First-principles data

With LDA, we obtain for neutral cobalt on the selenium site (Co_{Se}) in shandite Co₃Sn₂Se₂ (28-atom simulation cell) (remark: doubtful) a net spin moment of the cell of 6.067 μB. Calculations on a neutral interstitial nitrogen atom (Nᵢ) in skutterudite CeFe₄As₁₂ (34-atom simulation cell) with optB86b-vdW yield a net spin moment of the cell of 0.922 μB and a largest spin moment on one atom of 0.168 μB. Calculations on a copper-for-palladium substitution (Cu_{Pd}) in orthorhombic magnesium palladium oxide Mg₂PdO₄ (Cmmm, orthorhombic) (1-in-4 replacement) with r2SCAN+rVV10 yield a net spin moment of the cell of 1 μB and a largest spin moment on one atom of 0.465 μB. With PBEsol, we obtain for a chromium-for-cobalt substitution (Cr_{Co}) in L12 CoPt₃ (1-in-8 replacement) (remark: doubtful) a net spin moment of the cell of 22.37 μB. Calculations on a chlorine-for-sulfur substitution (Cl_{S}) in orthorhombic cesium copper sulfide CsCuS (Cmcm, orthorhombic) (1-in-12 replacement) with r²SCAN (remark: doubtful: the cell isn't fully relaxed) yield a net spin moment of the cell of 1 μB and a largest spin moment on one atom of 0.122 μB. With LDA, we obtain for a scandium-for-zinc substitution (Sc_{Zn}) (site 1 of 8) in trigonal zinc sulfide ZnS (P3m1, trigonal) (1-in-24 replacement) (remark: doubtful: the moment doesn't fit the electron count, so bands are partly filled on this k-mesh) a net spin moment of the cell of 0.853 μB and a largest spin moment on one atom of 0.683 μB. With r²SCAN, we obtain for a sulfur-for-bromine substitution (S_{Br}) in tetragonal lithium bromide LiBr (P4₂/mnm, tetragonal) (1-in-16 replacement) a net spin moment of the cell of 1 μB and a largest spin moment on one atom of 0.516 μB. With N12, we obtain for a selenium-for-chlorine substitution (Se_{Cl}) (2-fold site) in triclinic H₄CdCN₂OCl₂ (P-1, triclinic) (1-in-8 replacement) a net spin moment of the cell of 1 μB and a largest spin moment on one atom of 0.404 μB. Calculations on a cadmium-for-nickel substitution (Cd_{Ni}) in O1-NiO₂ (11.1% Cd-doped) with r2SCAN+rVV10 yield a net spin moment of the cell of 2 μB and a largest spin moment on one atom of 0.309 μB. With r2SCAN+D3(BJ), we obtain for a titanium-for-calcium substitution (Ti_{Ca}) in rhombohedral Ca₂RhIn₃ intermetallic (R-3m, rhombohedral) (1-in-8 replacement) (remark: doubtful) a net spin moment of the cell of 1.631 μB. With BLYP, we obtain for an arsenic-for-tellurium substitution (As_{Te}) (5-fold site) in monoclinic cesium rubidium telluride CsRbTe₃ (Cc, monoclinic) (1-in-18 replacement) a net spin moment of the cell of 1 μB and a largest spin moment on one atom of 0.466 μB. With LDA, we obtain for a chromium-for-silver substitution (Cr_{Ag}) in tetragonal AgGaS₂ (1-in-8 replacement) a net spin moment of the cell of 4.926 μB and a largest spin moment on one atom of 4.104 μB. Calculations on a carbon-for-phosphorus substitution (C_{P}) (site 2 of 2) in rhombohedral Al₇P₂As₃Sb₂ (R3m, rhombohedral) (1-in-8 replacement) with r²SCAN (remark: doubtful: the moment doesn't fit the electron count, so bands are partly filled on this k-mesh) yield a net spin moment of the cell of 0.556 μB and a largest spin moment on one atom of 0.051 μB. With r2SCAN+rVV10, we obtain for neutral titanium on the strontium site (Ti_{Sr}) in monoclinic strontium zirconium titanium oxide Sr₂ZrTiO₆ (C2/m, monoclinic) (30-atom simulation cell) a net spin moment of the cell of 2 μB and a largest spin moment on one atom of 0.791 μB. Calculations on a neutral sulfur-site vacancy (V_{S}) in trigonal Na₂SO₃ (P-3, trigonal) (36-atom simulation cell) with mBEEF yield a net spin moment of the cell of 4 μB and a largest spin moment on one atom of 1.113 μB. With N12, we obtain for a tantalum-for-chromium substitution (Ta_{Cr}) (site 1 of 2) in monoclinic chromium manganese oxide Cr₃Mn₃O₈ (C2/m, monoclinic) (1-in-6 replacement) (remark: not the ground state; doubtful: the moment doesn't fit the electron count, so bands are partly filled on this k-mesh) a net spin moment of the cell of 44.05 μB and a largest spin moment on one atom of 4.339 μB. Calculations on a neutral aluminum-site vacancy (V_{Al}) (site 1 of 2) in monoclinic gallium aluminum phosphide Ga₂AlP₃ (Pm, monoclinic) (24-atom simulation cell) with mBEEF (remark: doubtful: the moment doesn't fit the electron count, so bands are partly filled on this k-mesh) yield a net spin moment of the cell of 1.486 μB and a largest spin moment on one atom of 0.203 μB. Calculations on Mo substituting for Ge in Zr3GeO8 (I-42m) (1 in 4) with PBEsol yield a net spin moment of the cell of 2 μB. With HSEsol, we obtain for a fluorine-for-oxygen substitution (F_{O}) in orthorhombic BaVO₂H (Pmmm, orthorhombic) (1-in-12 replacement) a net spin moment of the cell of 13 μB and a largest spin moment on one atom of 1.679 μB. Calculations on Al substituting for Ge in Ni7Ge (Fm-3m) (1 in 4) with r²SCAN (remark: doubtful: two programs disagree under PBEsol) yield a net spin moment of the cell of 14.9 μB. Calculations on neutral magnesium on the manganese site (Mg_{Mn}) in trigonal magnesium manganese nitride Mg₃MnN₃ (P3, trigonal) (42-atom simulation cell) with WC yield a net spin moment of the cell of 1 μB and a largest spin moment on one atom of 1.781 μB. Calculations on Mo substituting for Ga in chalcopyrite CuGaSe2 (I-42d) (25% Mo) with r²SCAN yield a net spin moment of the cell of 1.009 μB and a largest spin moment on one atom of 0.859 μB. With HLE16, we obtain for Zn substituting for Al (site 2 of 2) in Sc3In3Al2N8 (P3m1) (1 in 4) a net spin moment of the cell of 1.001 μB and a largest spin moment on one atom of 0.258 μB. Calculations on a neutral H vacancy in KHClI (Pm) (32-atom cell) with r²SCAN yield a net spin moment of the cell of 1 μB and a largest spin moment on one atom of 0.420 μB.